Relaxed structures from a DFT study of N on P's site at the In core of the 90° Shockley partial in InP (F-43m)

They can include metastable forms and reference structures, such as a clean host or a free molecule. Learned potentials proposed many of the starting structures, and made any amorphous part.

The defect in the dipole's cell (In288NP287, charge +2), relaxed in r2SCAN:
576
Lattice="20.4103 -20.5032 0.021 22.9027 20.5032 -0.0398 0 0 16.707" pbc="T T T"
P 11.419 -10.672 0.021
P 21.141 -7.266 0.007
P 28.306 -7.266 0.003
In 8.948 -6.377 0.005
In 23.55 -6.403 0.006
In 30.705 -6.429 0.026
P 30.784 -3.864 0.011
P 37.698 -3.927 -0.002
P 16.486 -3.844 -0.002
P 23.696 -3.842 0.002
In 18.935 -2.989 0.003
In 26.102 -2.96 -0.006
P 3.613 -0.429 -0.002
In 8.199 0.516 0.044
P 36.887 2.937 -0.01
P 22.057 2.986 -0.007
In 10.29 3.947 0.001
In 17.354 3.904 -0.002
In 24.479 3.864 -0.011
P 17.432 6.445 0.009
P 24.594 6.419 -0.005
P 31.883 6.358 0.038
In 34.308 7.245 -0.008
In 12.662 7.276 -0.003
In 19.829 7.283 -0.001
In 27.015 7.264 -0.001
P 12.653 9.808 -0.006
P 19.841 9.834 0.004
P 27.052 9.828 -0.008
In 15.049 10.637 0.039
In 22.238 10.695 -0.01
In 29.471 10.68 0.003
P 29.441 13.249 -0.02
P 22.191 13.255 -0.018
In 17.397 14.029 -0.003
In 24.595 14.107 -0.026
In 31.866 3.778 0.113
P 15.01 13.182 0.091
In 14.537 0.598 0.213
In 33.188 -3.087 0.29
P 33.935 -0.614 0.902
In 12.072 0.597 1.556
P 36.01 -0.627 1.738
In 12.678 -6.325 2.04
P 12.769 -3.743 1.957
P 30.047 -0.497 2.009
In 25.377 0.444 1.995
In 40.871 0.449 2.016
In 6.753 3.917 2.009
In 9.068 7.309 2.046
In 23.236 17.514 2.038
P 22.878 20.065 2.003
P 17.657 -17.505 2.074
In 20.072 -16.651 2.067
P 19.93 -14.099 2.081
P 27.094 -14.051 2.062
In 15.036 -13.271 2.096
In 22.334 -13.246 2.078
P 15.041 -10.69 2.094
P 22.297 -10.692 2.083
P 29.453 -10.662 2.084
In 31.864 -9.884 2.097
In 10.212 -9.769 2.111
In 17.468 -9.828 2.097
In 24.699 -9.841 2.077
P 31.849 -7.351 2.098
P 17.52 -7.259 2.103
P 24.729 -7.283 2.085
P 10.23 -7.176 2.094
In 19.948 -6.408 2.098
In 27.122 -6.422 2.087
P 27.227 -3.864 2.079
P 5.233 -3.815 2.097
P 20.098 -3.846 2.105
In 36.519 -3.139 2.101
In 22.526 -2.974 2.088
In 29.624 -3.039 2.095
In 7.653 -2.919 2.123
In 15.293 -2.933 2.068
P 15.896 -0.438 2.124
P 22.931 -0.43 2.063
In 4.79 0.441 2.109
In 18.275 0.43 2.112
P 4.405 2.98 2.053
P 11.425 3.04 2.05
P 18.487 2.986 2.084
P 25.697 2.992 2.067
In 35.552 3.719 2.079
In 28.155 3.822 2.074
In 20.887 3.855 2.085
In 13.788 3.957 2.067
P 35.512 6.317 2.067
P 20.999 6.411 2.088
P 28.238 6.391 2.081
P 13.844 6.484 2.094
In 30.673 7.235 2.13
In 16.252 7.273 2.102
In 23.402 7.28 2.086
P 16.25 9.815 2.12
P 23.436 9.84 2.082
P 30.704 9.819 2.092
In 18.642 10.667 2.096
In 25.846 10.696 2.08
P 18.592 13.219 2.094
P 25.815 13.26 2.068
In 20.978 14.089 2.074
In 28.229 14.122 2.073
P 20.85 16.646 2.051
In 34.231 -6.532 2.226
P 7.244 -0.371 2.206
P 33.037 2.884 2.251
P 34.17 -3.996 2.413
In 32.351 0.416 2.651
P 12.348 -0.445 3.897
P 39.581 -0.434 4.036
In 28.823 0.426 4.041
In 37.095 0.429 3.984
In 11.637 -2.907 4.101
P 3.539 -0.451 4.136
P 26.435 -0.441 4.135
In 1.135 0.435 4.128
P 14.92 2.976 4.134
P 36.871 2.973 4.144
P 7.87 3.115 4.137
In 39.316 3.838 4.121
In 10.254 3.963 4.135
P 10.261 6.496 4.128
P 24.441 16.647 4.133
In 19.646 17.528 4.127
P 21.244 -17.519 4.17
In 23.636 -16.653 4.172
P 16.29 -14.106 4.176
P 23.516 -14.106 4.173
In 18.712 -13.253 4.172
In 25.905 -13.247 4.173
P 11.42 -10.68 4.191
P 18.687 -10.692 4.176
P 25.862 -10.701 4.176
In 28.252 -9.859 4.176
In 13.837 -9.779 4.174
In 21.102 -9.838 4.175
P 21.146 -7.279 4.178
P 28.251 -7.323 4.179
P 13.865 -7.192 4.161
In 30.663 -6.586 4.192
In 16.315 -6.37 4.187
In 23.555 -6.421 4.176
In 9.027 -6.248 4.187
P 30.643 -4.065 4.169
P 23.689 -3.86 4.173
P 37.711 -3.9 4.202
P 16.432 -3.802 4.202
P 9.063 -3.634 4.186
In 3.938 -2.996 4.172
In 18.902 -2.967 4.187
In 26.092 -2.989 4.167
P 19.344 -0.432 4.245
In 14.736 0.406 4.219
In 21.781 0.436 4.184
P 29.352 2.946 4.185
P 22.067 2.988 4.173
In 17.311 3.838 4.173
In 24.49 3.855 4.159
P 17.408 6.393 4.187
P 24.608 6.417 4.167
P 31.878 6.35 4.241
In 34.309 7.233 4.161
In 12.659 7.304 4.179
In 19.805 7.252 4.178
In 27.029 7.276 4.167
P 12.646 9.838 4.18
P 19.829 9.807 4.18
P 27.077 9.846 4.163
In 15.057 10.623 4.216
In 22.224 10.676 4.171
In 29.498 10.724 4.172
P 22.177 13.234 4.162
P 29.509 13.309 4.153
In 17.4 14.048 4.188
In 24.577 14.09 4.153
In 8.367 0.601 4.341
In 31.849 3.77 4.332
P 15.032 13.16 4.267
In 32.928 -3.121 4.492
P 32.251 -0.633 5.13
In 10.84 0.593 5.64
P 30.172 -0.631 5.952
P 36.13 -0.5 6.13
In 40.817 0.434 6.134
P 5.204 -3.85 6.249
In 29.585 -3.126 6.243
In 7.609 -2.926 6.247
P 11.426 3.038 6.181
In 13.814 3.869 6.23
In 28.121 3.852 6.246
P 13.835 6.419 6.245
P 35.562 6.403 6.249
In 9.069 7.297 6.225
P 25.802 13.238 6.239
In 20.974 14.092 6.247
In 28.214 14.095 6.232
P 20.837 16.651 6.221
In 23.223 17.519 6.218
P 22.848 20.07 6.168
P 17.626 -17.516 6.26
In 20.047 -16.661 6.269
P 19.916 -14.106 6.269
P 27.093 -14.066 6.276
In 22.323 -13.254 6.268
In 15.078 -13.225 6.265
P 15.057 -10.657 6.259
P 22.287 -10.699 6.271
P 29.454 -10.668 6.265
In 31.858 -9.866 6.292
In 10.214 -9.773 6.278
In 17.485 -9.818 6.262
In 24.69 -9.85 6.274
P 17.532 -7.257 6.26
P 24.715 -7.294 6.272
P 31.849 -7.33 6.303
P 10.228 -7.18 6.274
In 27.111 -6.451 6.273
In 19.958 -6.408 6.264
In 12.67 -6.312 6.269
P 20.104 -3.851 6.264
P 27.192 -3.898 6.268
P 12.74 -3.724 6.28
In 22.531 -2.982 6.262
In 36.512 -3.047 6.274
In 15.246 -2.92 6.311
P 6.98 -0.434 6.251
P 22.933 -0.44 6.274
In 4.616 0.433 6.255
In 18.116 0.434 6.326
In 25.345 0.458 6.253
P 4.391 2.985 6.25
P 18.46 2.979 6.275
P 25.677 3.002 6.258
In 20.874 3.839 6.261
In 35.647 3.842 6.272
In 6.754 3.896 6.279
P 20.992 6.399 6.265
P 28.228 6.412 6.263
In 16.232 7.253 6.276
In 23.398 7.264 6.255
In 30.66 7.261 6.305
P 16.243 9.798 6.301
P 23.43 9.824 6.257
P 30.699 9.837 6.267
In 18.637 10.649 6.268
In 25.842 10.676 6.251
P 18.595 13.2 6.267
In 34.241 -6.524 6.37
P 15.65 -0.382 6.446
P 33.225 2.941 6.429
P 34.195 -3.982 6.487
In 33.848 0.464 6.819
P 10.546 -0.446 8.009
In 29.124 0.436 8.194
In 37.365 0.402 8.166
P 13.891 -7.224 8.339
In 3.96 -2.996 8.34
In 26.102 -2.96 8.348
In 11.269 -2.912 8.262
P 39.754 -0.455 8.272
P 26.634 -0.432 8.265
In 1.083 0.431 8.332
In 21.744 0.435 8.347
In 8.177 0.451 8.286
P 36.886 2.935 8.342
P 29.388 2.977 8.312
In 10.278 3.924 8.254
In 24.476 3.861 8.346
In 39.3 3.851 8.318
P 10.253 6.459 8.306
In 34.309 7.246 8.341
In 12.655 7.263 8.324
P 12.65 9.799 8.343
P 27.051 9.824 8.346
In 22.232 10.687 8.345
P 22.181 13.246 8.337
P 29.44 13.244 8.331
In 24.584 14.095 8.327
P 24.454 16.653 8.307
In 19.642 17.492 8.318
P 21.265 -17.515 8.364
In 23.67 -16.652 8.379
P 16.286 -14.094 8.358
P 23.525 -14.103 8.364
In 18.705 -13.239 8.356
In 25.917 -13.247 8.372
P 11.419 -10.671 8.369
P 18.679 -10.679 8.356
P 25.888 -10.691 8.367
In 13.843 -9.8 8.355
In 21.093 -9.826 8.355
In 28.28 -9.823 8.355
P 21.141 -7.266 8.358
P 28.306 -7.271 8.362
In 8.946 -6.372 8.363
In 16.337 -6.403 8.355
In 23.55 -6.403 8.355
In 30.705 -6.432 8.381
P 30.785 -3.866 8.366
P 37.697 -3.93 8.352
P 8.847 -3.805 8.357
P 16.481 -3.846 8.356
P 23.696 -3.842 8.353
In 18.93 -2.991 8.36
P 3.504 -0.457 8.357
P 19.328 -0.452 8.378
P 7.928 3.005 8.386
P 22.054 2.984 8.353
P 14.949 3.114 8.369
In 17.342 3.9 8.365
P 17.427 6.44 8.367
P 24.592 6.416 8.351
P 31.883 6.359 8.39
In 19.823 7.278 8.355
In 27.014 7.261 8.354
P 19.836 9.828 8.361
In 15.045 10.632 8.388
In 29.47 10.676 8.358
P 15.008 13.178 8.444
In 17.395 14.026 8.351
In 31.867 3.778 8.464
In 33.188 -3.088 8.644
In 14.546 0.599 8.573
P 33.937 -0.616 9.254
In 12.009 0.653 9.759
P 36.011 -0.631 10.093
P 12.738 -3.692 10.306
In 25.38 0.445 10.35
P 17.636 -17.51 10.436
In 20.042 -16.647 10.437
P 19.918 -14.096 10.442
In 15.032 -13.27 10.447
In 22.32 -13.238 10.443
P 15.039 -10.689 10.445
P 22.289 -10.685 10.441
P 29.454 -10.683 10.441
In 31.863 -9.896 10.446
In 17.467 -9.829 10.447
In 24.687 -9.823 10.438
P 24.725 -7.27 10.441
P 10.235 -7.182 10.442
In 19.948 -6.41 10.449
In 27.122 -6.42 10.442
In 12.671 -6.289 10.395
P 27.228 -3.864 10.433
P 5.23 -3.807 10.446
In 15.276 -2.951 10.423
In 22.526 -2.974 10.439
In 29.624 -3.039 10.449
P 30.049 -0.498 10.361
P 22.936 -0.432 10.421
In 4.682 0.439 10.414
In 40.851 0.444 10.388
P 18.474 2.978 10.449
P 25.7 2.992 10.421
P 11.338 3.051 10.381
In 35.548 3.718 10.43
In 20.879 3.849 10.445
In 28.158 3.823 10.428
In 13.723 3.958 10.433
P 35.51 6.316 10.418
P 20.994 6.405 10.444
P 28.239 6.391 10.436
P 13.82 6.479 10.44
In 9.072 7.288 10.397
In 23.398 7.276 10.44
P 23.434 9.837 10.436
P 30.705 9.82 10.446
In 25.846 10.694 10.432
P 18.585 13.211 10.449
P 25.815 13.26 10.42
In 20.971 14.081 10.429
In 28.23 14.123 10.418
P 20.841 16.639 10.408
In 23.226 17.506 10.395
P 22.852 20.055 10.391
P 27.116 -14.116 10.466
In 10.217 -9.775 10.462
P 31.847 -7.362 10.452
P 17.521 -7.262 10.456
P 20.1 -3.85 10.457
In 36.517 -3.144 10.456
In 7.656 -2.938 10.493
P 7.174 -0.356 10.483
P 15.831 -0.448 10.52
In 18.229 0.426 10.493
P 4.481 2.991 10.461
In 30.675 7.235 10.483
In 16.234 7.263 10.455
P 16.238 9.805 10.474
In 18.632 10.659 10.451
In 34.228 -6.539 10.58
P 33.036 2.883 10.603
In 6.888 3.843 10.59
P 34.168 -4.001 10.766
In 32.353 0.415 11.003
P 12.057 -0.349 12.276
In 37.086 0.426 12.342
P 39.569 -0.443 12.404
In 28.827 0.427 12.393
In 10.035 3.834 12.434
P 21.238 -17.523 12.525
In 23.622 -16.654 12.523
P 16.28 -14.106 12.529
P 23.516 -14.104 12.527
In 18.699 -13.248 12.528
In 25.902 -13.229 12.52
P 11.422 -10.683 12.544
P 18.68 -10.69 12.53
P 25.857 -10.69 12.528
In 28.253 -9.863 12.526
In 13.835 -9.776 12.523
In 21.093 -9.832 12.53
P 21.143 -7.276 12.532
P 28.251 -7.327 12.532
P 13.865 -7.186 12.504
In 30.663 -6.589 12.544
In 16.318 -6.376 12.541
In 23.549 -6.409 12.529
In 9.028 -6.285 12.535
P 30.642 -4.068 12.522
P 23.689 -3.853 12.525
P 9.075 -3.667 12.523
In 3.942 -2.999 12.525
In 18.903 -2.975 12.539
In 26.093 -2.987 12.519
In 11.616 -2.886 12.466
P 3.559 -0.454 12.511
P 26.441 -0.44 12.487
In 1.139 0.431 12.499
In 21.776 0.433 12.536
In 7.81 1.005 12.491
P 29.354 2.947 12.538
P 14.87 2.977 12.488
P 22.07 2.984 12.525
P 36.857 2.97 12.499
N 7.905 3.144 12.484
In 17.285 3.83 12.527
In 39.297 3.838 12.478
In 24.493 3.854 12.512
P 10.204 6.386 12.487
P 17.392 6.385 12.54
P 24.608 6.417 12.521
In 12.609 7.246 12.524
In 19.795 7.245 12.531
In 34.31 7.231 12.514
In 27.029 7.276 12.52
P 12.618 9.79 12.533
P 19.824 9.801 12.533
P 27.076 9.848 12.517
In 22.221 10.673 12.525
In 29.497 10.722 12.525
P 22.178 13.232 12.516
P 29.503 13.31 12.504
In 17.388 14.033 12.543
In 24.579 14.088 12.506
P 24.446 16.646 12.488
In 19.638 17.52 12.484
P 37.704 -3.912 12.557
P 16.433 -3.81 12.552
P 19.337 -0.44 12.6
In 14.591 0.417 12.555
P 31.879 6.35 12.595
In 15.031 10.595 12.568
P 15.019 13.137 12.621
In 31.85 3.77 12.686
In 32.928 -3.123 12.845
P 32.252 -0.634 13.482
P 30.173 -0.631 14.305
In 6.897 3.855 14.372
P 36.124 -0.503 14.487
P 7.199 -0.331 14.549
In 40.822 0.432 14.492
In 11.369 0.624 14.474
P 4.494 2.997 14.536
P 11.341 3.12 14.536
P 22.859 20.068 14.534
P 17.615 -17.518 14.609
In 20.031 -16.659 14.613
P 19.909 -14.105 14.618
P 27.119 -14.108 14.574
In 15.074 -13.226 14.619
In 22.313 -13.247 14.613
P 15.055 -10.658 14.608
P 22.281 -10.693 14.621
P 29.456 -10.673 14.615
In 31.86 -9.871 14.646
In 10.218 -9.781 14.633
In 17.482 -9.82 14.618
In 24.678 -9.831 14.618
P 17.534 -7.259 14.615
P 24.71 -7.28 14.622
P 10.233 -7.188 14.628
In 19.959 -6.409 14.62
In 27.11 -6.448 14.623
In 12.675 -6.32 14.616
P 20.108 -3.854 14.616
P 27.191 -3.896 14.62
P 5.245 -3.802 14.603
P 12.745 -3.724 14.622
In 29.585 -3.125 14.596
In 36.509 -3.05 14.628
In 22.533 -2.982 14.616
In 7.67 -2.921 14.557
P 22.942 -0.442 14.62
In 4.703 0.446 14.59
In 25.351 0.459 14.603
P 18.458 2.975 14.615
P 25.681 3.003 14.61
In 20.875 3.839 14.608
In 35.642 3.842 14.63
In 13.801 3.906 14.579
In 28.123 3.853 14.6
P 13.818 6.44 14.604
P 20.993 6.4 14.615
P 28.229 6.414 14.616
P 35.559 6.403 14.605
In 9.074 7.296 14.577
In 16.229 7.254 14.629
In 23.4 7.27 14.607
P 23.438 9.833 14.609
P 30.7 9.837 14.62
In 18.634 10.648 14.62
In 25.85 10.692 14.605
P 18.595 13.198 14.62
P 25.821 13.26 14.592
In 20.974 14.091 14.6
In 28.236 14.125 14.589
P 20.841 16.651 14.575
In 23.228 17.518 14.573
P 31.848 -7.335 14.655
In 34.24 -6.528 14.723
In 15.255 -2.922 14.661
In 18.085 0.432 14.661
In 30.661 7.261 14.659
P 16.237 9.798 14.654
P 34.193 -3.986 14.84
P 15.597 -0.372 14.758
P 33.221 2.94 14.785
In 33.845 0.464 15.175
P 10.543 -0.508 16.545
In 29.123 0.436 16.548
In 37.364 0.404 16.518
In 11.302 -2.998 16.643
P 39.752 -0.455 16.623
P 26.634 -0.432 16.619
P 7.933 3.046 16.595
P 21.282 -17.516 16.677
In 23.687 -16.656 16.665
P 16.286 -14.093 16.711
P 23.53 -14.106 16.689
In 18.706 -13.239 16.71
In 25.918 -13.242 16.67
P 18.679 -10.679 16.712
P 25.889 -10.687 16.688
In 13.846 -9.809 16.705
In 21.093 -9.825 16.71
In 28.279 -9.817 16.702
P 13.897 -7.235 16.683
In 16.339 -6.402 16.707
P 8.855 -3.806 16.697
In 3.982 -2.98 16.703
P 19.338 -0.451 16.696
In 1.156 0.433 16.665
In 21.752 0.437 16.684
P 29.387 2.977 16.667
P 14.963 3.112 16.688
In 39.302 3.852 16.673
P 10.258 6.477 16.669
P 24.475 16.668 16.658
In 19.644 17.493 16.671
